Calculations on an O atom (neighbours Ga at 1.88 Å (which has 4 O), Ga at 1.97 Å (5 O), Zn at 2.05 Å (4 O), Zn at 2.07 Å (4 O)) in InGaZnO4 with an amorphous structure (pristine structure from quench run 4, 1 eV line broadening, absolute energy scale set by the measured peak of ZnO) with LAK with a full core hole on r2SCAN geometries (remark: such values missed their lab check; a learned potential made the glass) yield an oxygen K-edge XAS onset (0.25 Mb cross-section threshold) of 532.75 eV, a centroid energy of the O K-edge absorption spectrum between 528 and 548 eV of 538.86 eV, an E_peak (O K-edge XAS, peak 1 of 2) of 535.0 eV and an absorption peak position E_peak at the O K edge (peak 2 of 2) of 541.3 eV. Calculations on an O atom (neighbours Zn at 1.83 Å (which has 3 O), In at 2.06 Å (5 O), In at 2.17 Å (6 O)) in a-InGaZnO (In:Ga:Zn = 2:1:1) (pristine structure from quench run 1, 1 eV line broadening, absolute energy scale set by the measured peak of ZnO) with r2SCAN with a full core hole (remark: such values missed their lab check; a learned potential made the glass) yield an oxygen K-edge XAS onset (0.25 Mb cross-section threshold) of 531.36 eV, a centroid energy of the O K-edge absorption spectrum between 528 and 548 eV of 538.69 eV, an E_peak (O K-edge XAS, peak 1 of 3) of 533.3 eV, an absorption peak position E_peak at the O K edge (peak 2 of 3) of 538.3 eV and an energy position of peak 3 of 3 in the O K-edge absorption spectrum of 541.8 eV.